Calculated properties

Formula & Symmetry & Functional & Density of states within about 0.2 eV of the Fermi level [states/eV per atom] \\
\hline
La4Se3 & R-3m & HSE & 0.514 \\